antiparallel bilayer of PtS2 on H-MoTe2 in AbA CbA stacking, stacking order: bottom → top, anions: uppercase, in-plane lattices: strained to match | optB86b-vdW (remark: not checked against measurements) | electrostatic potential step Δφ across the slab (vacuum above minus below) -394.7 mV | interlayer C-mode frequency (rigid-layer approximation) 17.5 cm-1 | rigid-layer breathing mode frequency 23.8 cm-1
the 180° domain wall on (010) in polar orthorhombic (Pca21) ZrO2, with the tetragonal pattern reversed and the polar layers shifted by half a cell, strained across the polar axis by 0% along a and +3% along b | r²SCAN+rVV10 (remark: not checked against measurements) | calculated band-gap energy (of a single domain, on the supercell's k-mesh) 4.31 eV | calculated band-gap energy (with the walls, on the supercell's k-mesh) 4.14 eV | ΔE_VBM relative to a single domain 0.05 eV | ΔE_CBM (vs. single domain) -0.12 eV
Pca2₁ Hf0.5Zr0.5O2 with 12.5% Sb on cation sites, compensated by vacancies on 3.12% of O sites, σ = 0, one Hf14Zr14Sb4O62 SQS supercell, coherent polarization reversal with polar/spacer layer exchange | r²SCAN+rVV10 | volume per cation site at the transition state 34.36 Å^3 | calculated band-gap energy (at the transition state) 2.60 eV
gaseous cyclo[C(CH2)CHCHCHCH], at 10 Pa with 100 Pa N2 as the bath gas | unimolecular rate theory on ωB97M(2)//PBE0-D3(BJ) (remark: the same calculation in ωB97M-V missed its lab check on main-group rates; faster routes may be missing) | lg(k_upper / s⁻¹) at 100 °C, one-step unimolecular decomposition, sum over channels -48.8 | lg(k_upper / s⁻¹) at 200 °C, one-step unimolecular decomposition, sum over channels -34.8 | lg(k_upper / s⁻¹) at 300 °C, one-step unimolecular decomposition, sum over channels -25.7 | lg(k_upper / s⁻¹) at 400 °C, one-step unimolecular decomposition, sum over channels -19.3
gaseous Ni(CO)3(PH3), name: tricarbonyl(phosphine)nickel | r²SCAN-D4//ωB97X-D3(BJ) (remark: not checked against measurements; the double hybrid and the other functionals disagree) | vertical ionisation energy (VIE) 8.36 eV | first adiabatic ionization energy 8.20 eV
splitting of chemisorbed Al(CH3)I into adsorbed Al(CH3) and an iodine adatom on Al-terminated Al3Ti(110) | optB88-vdW//rev-vdW-DF2 (remark: this method puts whole depositions too far uphill) | ΔE of reaction with adsorbates at infinite separation 0.12 eV
Ti-doped polar orthorhombic HfO2 (Pca2₁) with Ti on 6.25% of cation sites, (001)-oriented film, ε = -3% (biaxial), one Hf30Ti2O64 special quasirandom structure, monodomain, x1 along the long cell axis, x3 along P referenced to fluorite | r²SCAN+rVV10 (remark: not checked against measurements) | elastic stiffness C11 510 GPa | elastic stiffness C22 423 GPa | elastic stiffness C33 450 GPa | elastic stiffness C23 169 GPa | elastic stiffness C13 156 GPa | elastic stiffness C12 229 GPa
amorphous TiO2 with 4.1 OH per nm², reaction O-H* + Ru(tmm)(CO)3 → O-Ru(CO)3(tmm·H)* (Ru(tmm)(CO)3 = tricarbonyl(trimethylenemethane)ruthenium) at a full inhibitor layer of butanethiol (bound by BuSH + OH* → C4H9S* + H2O; 2.7 per nm²), 1.46 nm² cell | r²SCAN+rVV10 (remark: not checked against measurements; a higher saddle may lie on the way; a surface atom is drawn up, over an unknown barrier; an unconfirmed saddle; one patch of a glass that a learned potential made) | transition-state level, with the zero of energy at the separated reactants 1.03 eV | reaction barrier from the adsorbed state 1.79 eV | ΔE‡ shift of the TS level by the inhibitor (inhibited − uninhibited, best site on each) 0.74 eV
InGaZnO4 (indium gallium zinc oxide) in P2/m, No. 10, H at an interstitial site neighboring W incorporated on the In sublattice, with an ordered cation distribution, In sublattice site surrounded by 6 O at 2.19 Å on average, net spin moment 1 μB when the charge is +3 and 2 μB when it is +2 | HISS + one-dimensional multiphonon theory with HSE06 coupling (remark: the pair isn't bound at some charges; from an extrapolated curve; other routes probably dominate; such values missed their lab check badly, and real capture can be far faster) | direct nonradiative multiphonon electron capture cross section at T = 300 K, initial charge state +3 6e-16 cm²
Ag + Ir system (two neutral atoms in free space), b = 0 trajectory on the lowest electronic state found, as a function of relative translational energy | scalar-relativistic CCSD(T) (remark: not checked against measurements) | distance of closest approach at 300 eV 0.977 Å
native copper oxide modeled as Cu2O(100) with 5.6 bridging OH nm⁻², reaction O-H* + HfCl4 → O-HfCl3* + HCl at a full inhibitor layer of (dimethylamino)trimethylsilane (bound by SiMe3(NMe2) + H* → SiC3H9* + C2H7N; 2.8 per nm²), A = 1.43 nm² per cell | rev-vdW-DF2//r²SCAN+rVV10 (remark: not checked against measurements; from a constrained structure, not a true saddle; the products lie above the transition state) | transition-state level, with the zero of energy at the separated reactants 1.12 eV | ΔE‡ shift of the TS level by the inhibitor (inhibited − uninhibited, best site on each) 1.64 eV
Ce-doped polar orthorhombic HfO2 (Pca2₁) with Ce on 6.25% of cation sites, σ = 0, one Hf30Ce2O64 SQS supercell, coherent polarization reversal with polar/spacer layer exchange | DFT-PBEsol (remark: not checked against measurements) | end-point energy difference of the switching path (final minus initial) at fixed dopant arrangement 0.0 meV per formula unit | half of the polarisation reversal 2P_s along the c-axis 51.8 μC cm⁻²
YF3 (010) surface, reaction Y(CH3)2* + F* → Y vacancy + YF(CH3)2(g) at a top Y atom (originally bonded to 8 F), surface area of 1.66 nm² per cell | rev-vdW-DF2//r²SCAN+rVV10 (remark: not checked against measurements) | etch product desorption energy 5.18 eV
1,3-cyclohexadiene adsorbed on Ir(111), 1.61 nm² cell, chd: 1,3-cyclohexadiene | optB88-vdW//rev-vdW-DF2 (remark: not checked against measurements) | average binding energy per adsorbate at 0.6 per nm², with negative meaning bound -2.44 eV | average binding energy per adsorbate at 1.2 per nm², with negative meaning bound -2.37 eV | average binding energy per adsorbate at 1.9 per nm², with negative meaning bound -2.31 eV | average binding energy per adsorbate at 2.5 per nm², with negative meaning bound -2.27 eV
ZnMe2 adsorbed on bare RuAl(110), 1.00 intact molecules per nm² | r²SCAN+rVV10 (remark: this method missed its lab check; at best metastable, as a reacted form is lower in r2SCAN+rVV10) | energy of adsorption, negative when adsorption is favorable -1.80 eV
the gas-phase ion-pair formation e⁻ + InH2(OMe) → InH(OMe)⁺ + H⁻ + e⁻ | CCSD(T)//ωB97X-D3(BJ) (remark: not checked against measurements) | E_th (thermochemical, 0 K) 9.22 eV